compound	symmetry	case	functional	remark	result
α-cristobalite SiO2(101) surface with 4.9 single silanol groups per nm²	-	N atom (in C12H31GaN3; bonded to H, 2 C and Ga; donating an H bond to O) of reacted Ga(NEt2)3 (turned into C12H31GaN3 (with H from the slab, on O)), coverage 0.61 per nm²	HSE06 ΔSCF on r2SCAN+rVV10 geometries	its lab check passed, but had no case like this; other products may be lower	N 1s binding energy (referenced to the vacuum level of the adsorbate-free surface, calibrated to one measured line) 405.95 eV
reaction [Zr(OH)4(H2O)2] + C6H9N3O2 ⇌ [Zr(C6H8N3O2)(OH)3] + 3 H2O in aqueous solution	-	ligand, in any protonation state: L-histidinate	ωB97M-V/SMD//B3LYP-D4 with no outer waters	not checked against measurements, and ωB97M-V/SMD's mean absolute error on binding constants is 9.3 log units	logarithmic equilibrium constant log K at 25 °C 10.8; standard reaction free energy ΔG° at 25 °C -61.4 kJ/mol
cubic NTi	Fm-3m, No. 225	A step, running along a close-packed direction and exposing a square microfacet, on Ti-terminated (111) terraces, unreconstructed, one layer high, from the vicinal (113) surface with terraces 4.3 Å wide, lowest-energy edge termination in PBEsol at midway chemical potentials, whose least coordinated atom is N with 3 neighbours, with 1.3 more N atoms per period than the crystal and its terraces would have	r2SCAN+rVV10 on rescaled PBEsol geometries	this method missed its lab check; the unreconstructed terrace may be unstable against steps	step-edge formation energy per repeat (Δμ at the centre of the window between the elemental limits) -1031 meV; step energy per unit length at chemical potentials midway between the pure-element limits -344.4 meV/Å; E_step per period (Ti-rich, μ_Ti = μ of pure Ti) 1696 meV; E_step per period (N-rich, μ_N = μ of pure N) -3759 meV
cleavage of the Mo–O bond by HCl in water for the MoO2(OH)-OMoO2OH cluster model of MoO3	-	3 further explicit waters, etchant at 1 mol/L, its parts already together, a path on which the metal first binds the new group	B3LYP-D4/C-PCM	this method missed its lab check; the metal has fewer neighbors than in many solids, so may react far more easily than its film; the metal may hold too few waters; ωB97M-V's barriers on metals are below measured ones; forms with a further bridge, which can be much lower, were left out	free-energy increase ΔG at 25 °C between the two states identified by ωB97M-V as setting the barrier 52.3 kJ/mol
tetragonal P42/nmc ZrO2 co-doped with Sc on 3.12% of cation sites and H on 1.56% of anion sites	-	stress-free, one quasi-random Zr31ScO63H cell	r2SCAN+rVV10	not checked against measurements	shortest edge length of the pseudo-cubic unit cell 5.079 Å; length of the middle pseudocubic axis 5.079 Å; largest pseudocubic lattice parameter 5.194 Å
amorphous mixed oxide of indium, gallium and zinc in the atomic proportions 4:1:1	-	Zn atom (neighbours O at 1.89, 2.00, 2.02 and 2.06 Å; nearest metal In at 2.98 Å; 3.1 Å from the defect) at an O vacancy (charge +2; the missing O was bonded to 2 In and 1 Ga; nearest metals In at 2.0 Å, Ga at 2.1 Å, In at 2.7 Å, Zn at 3.1 Å and Ga at 3.1 Å)	LAK ΔSCF on r2SCAN geometries	not checked against measurements; a learned potential made the glass; without the cell's charged background, about 0.2 eV higher per unit of positive charge	zinc 2p core-level binding energy minus its mean value in the film without defects 0.23 eV
monoclinic O2Zr	P21/c, No. 14	Ca-Si pair (Ca_Zr–Si_Zr), charge -1, spin 1/2, about C1 symmetry, nucleus: Zr with 7 O at 2.07 to 2.26 Å, 2.26 Å from the atom with the most spin	HSE06 hybrid DFT	this charge is never the stable one	quadrupole interaction constant eQV_zz/h for zirconium-91 -34.6 MHz; EFG asymmetry parameter η 0.19; N↑ − N↓ in the atom's Voronoi cell -0.016 electrons; atomic s spin population ρs (PAW sphere) -0.002 electrons; p-orbital spin population in the atom's PAW sphere -0.001 electrons; atomic d spin population ρd (PAW sphere) -0.011 electrons
orthorhombic MoN	Pnma, No. 62	interstitial Ge atom (Ge_i)	r2SCAN meta-GGA	not checked against measurements; the perfect host can distort, which makes this less sure; it pushes an atom of N off its site	solution energy of Ge relative to bulk Ge 7.44 eV
cubic Y2O3	Ia-3	Ca on Y's site next to N on O's site, charge -1, spin 1/2, on the Y site with 6 O at a mean 2.28 Å, about C1 symmetry, nucleus: O with 3 Y at 2.21 to 2.27 Å and 1 Ca at 2.38 Å, 3.05 Å from the atom with the most spin	PBEsol on HSE06 geometries	-	isotropic part of the ¹⁷O hyperfine tensor -3.14 MHz; ¹⁷O dipolar hyperfine coupling T (A∥ = a_iso + 2T) -4.00 MHz; ¹⁷O CQ -1.24 MHz; N↑ − N↓ in the atom's Voronoi cell 0.025 electrons
the gas-phase oxidative addition NbHCp2 + NH3 → NbH2(NH2)Cp2	-	-	ωB97X-D3(BJ)	-	N···H distance for the cleaved bond in the product 2.16 Å; MBO of the broken N–H bond in the product 0.00; r(Nb–N) for the bond formed in the product 2.07 Å; Nb–N Mayer bond order in the product (new bond) 1.04; r(Nb–H) for the bond formed in the product 1.73 Å; Nb–H Mayer bond order in the product (new bond) 0.84
second transition state in the aqueous cleavage of the Si-Si bond of SiH(SiH3)F-SiH3 (a cluster model of silicon) by acid hydrolysis with H3O⁺	-	3 further explicit waters, etchant at 1 mol/L, associative path; at this point: Si-Si breaks and 2 H transfers	ωB97M-V/SMD//B3LYP-D4	-	Si-Si Wiberg bond order (bond to the leaving group) 0.36; intrinsic atomic orbital (IAO) charge on the Si center 1.14 e; intrinsic atomic orbital (IAO) charge of the departing silicon -0.10 e
IrF on Si-terminated IrSi(011) (cell axes b < a < c) pre-covered with 5.1 F/nm²	-	1.57 nm² cell	rev-vdW-DF2	this method missed its lab check on clean surfaces; the surface itself rearranges	formation energy relative to Ir(s), HF(g) and H2(g) 0.98 eV; weakening of adsorption relative to the clean surface (positive if weaker) 0.35 eV
the aqueous oxidation of the Ge-Ge bond of GeH3-GeH3 (a cluster model of germanium) by H2O2 with F⁻	-	3 further explicit waters, etchant at 1 mol/L, its parts already together, one-step oxidation	LC-ωPBE-D3(BJ)/SMD//B3LYP-D4	this method missed its lab check; ωB97M-V's barriers for Ge and SiGe are far above those from measured etch rates	largest free energy barrier at 25 °C measured from the reactants or any preceding minimum 188.4 kJ/mol; log₁₀(k_TST/s⁻¹) per bond (25 °C, [preassociated etchant] = 1 M) -20.2
hexagonal NV	P-6m2, No. 187	vacancy-mediated migration of Na, on V's site, paired with a vacancy of V	optB86b-vdW on r2SCAN geometries	the same calculation in r2SCAN missed its lab check; a structure wasn't relaxed in its final electronic state	diffusion activation energy at constant vacancy concentration 2.06 eV
interstitial Si near the interface of HfO2/SiO2 on Si(001)	-	2.6 Å into the amorphous SiO2 from interface 1, the upper (001) face of Si against SiO2, bonded to 2 O at charge +2, bonded to 1 O + 2 Si at charge -2	TASK	one site in one model; includes a wider rearrangement of the stack; the defect moves or rebonds away from this site; not converged with the cell's size; the same calculation in HSE06 missed its lab check	effective U for charge state -1 -0.90 eV
fluorinated (-111) facet of m-HfO2 (θ_F = 18.3 nm⁻²)	-	surface F atom (bonded to 2 Hf; 0.3 Å below the adsorbate-free surface's top heavy atom; one of 2 alike) beside intact adsorbed TaCl5, coverage 0.76 per nm²	HSE06 ΔSCF on r2SCAN+rVV10 geometries	its lab check passed, but had no case like this; the surface is metastable, as it has a lower form; partly dissociated, with a bond stretched by over 18%; a bond of the surface opens	F 1s binding energy (referenced to the vacuum level of the adsorbate-free surface, calibrated to one measured line) 692.17 eV
amorphous Ga-Zn-O with Ga:Zn = 5:1	-	Ga atom (neighbours O at 1.83, 1.86 and 2.02 Å; H at 1.95 Å; nearest metal Ga at 2.59 Å; 1.85 Å from the defect) with the most spin in its sphere at an O vacancy holding one H (charge 0; as H on metal; the missing O was bonded to 3 Ga; nearest metals Ga at 1.8 Å, Ga at 1.9 Å, Ga at 2.5 Å, Ga at 3.0 Å and Zn at 3.0 Å)	LAK on r2SCAN geometries	not checked against measurements; a learned potential made the glass; the isotropic part lacks core polarization; this form is never the stable one in HSE06	A_iso(⁶⁹Ga) 1550 MHz; ⁶⁹Ga hyperfine tensor eigenvalue closest to zero 1474 MHz; ⁶⁹Ga HFC tensor principal value of intermediate magnitude 1482 MHz; ⁶⁹Ga HFC tensor principal value of greatest magnitude 1693 MHz
amorphous In-Zn-O with In:Zn = 2:1	-	O atom (bonded to 4 In; 3.46 Å from the defect) (the higher in shift of 2 such) at an O vacancy (charge 0; the missing O was bonded to 2 In and 1 Zn; nearest metals In at 1.5 Å, In at 1.9 Å, Zn at 2.1 Å, Zn at 3.6 Å and In at 3.6 Å)	r2SCAN meta-GGA	not checked against measurements; a learned potential made the glass; includes a lasting rearrangement of the glass; with the core hole its sign may differ	initial-state ΔBE(O 1s) vs. the O mean in the defect-free film 0.38 eV; initial-state ΔBE(O 1s) vs. the same atom without the defect -0.10 eV
Si–N scission reaction between F⁻ and a water-solvated silicon nitride cluster (SiF3-NHSi(NH2)3)	-	3 further explicit waters, etchant at 1 mol/L, associative path	ωB97M-V/SMD//B3LYP-D4	this method missed its lab check	G(reactant complex) − G(separated reactants) at 25 °C 23.5 kJ/mol; ΔG of TS1 for Si-F bond formation at 25 °C with respect to the separate reactants 43.1 kJ/mol; Gibbs energy change from the separated reactants to the first intermediate (adduct) at 25 °C -21.9 kJ/mol; Gibbs free energy change ΔG on going from the separated reactants to the second TS (Si–O bond formation) at 25 °C 15.5 kJ/mol; G_rel of intermediate 2 (adduct, 25 °C, reference: reactants at infinite separation) 10.9 kJ/mol; relative Gibbs energy of the third transition state (hydrogen transfer, 25 °C, separated reactants = 0) 13.6 kJ/mol
reactant complex of the gas-phase protolysis Nb((CH3)3CN)(N(CH3)2)3 + (CH3)3CNH2 → Nb((CH3)3CNH)((CH3)3CN)(N(CH3)2)2 + HN(CH3)2	-	singlet	PBE0-D3(BJ)//ωB97X-D3(BJ)	not checked against measurements	H − H(separated reactants) at 298 K -33.1 kJ/mol
reaction Ir(cod)(Cp)* → Ir(cyclo[CCHCHCHCH])(cod)* + H* on Ir(211) precovered with 7.7 CO per nm²	-	1.82 nm² cell, cod: 1,5-cyclooctadiene	r2SCAN+rVV10//rev-vdW-DF2	the same calculation in rev-vdW-DF2 missed its lab check on clean surfaces' barriers; the saddle has no imaginary mode on a rigid slab; the barrier may be too low, as DFT didn't follow the whole path; the clean surface was searched harder than the layer; it binds differently on the clean surface; the clean surface's value is doubtful	coverage-induced shift of the transition-state energy from its clean-surface value, both relative to the gas phase 2.25 eV
diamond cubic Si	Fd-3m	interstitial Cu, charge 0, spin 1/2, about Td symmetry	HSE06 hybrid DFT	probably depends on the cell's size	total spin population on the Cu atoms 0.10 electrons; total spin population on the Si atoms 0.89 electrons
2L H-WTe2 (parallel, AbA BcB → AbA CaC sliding)	-	sites lettered from the bottom, anions in capitals	rev-vdW-DF2	the same calculation in r2SCAN+rVV10 missed its lab check; sensitive to the choice of valence shells	domain wall (DW) width (shear type, Frenkel-Kontorova estimate) 3.58 nm
gaseous Ta(CH3)2(OH)Cl2	-	-	ωB97X-D3(BJ)	-	dipole moment μ 4.22 D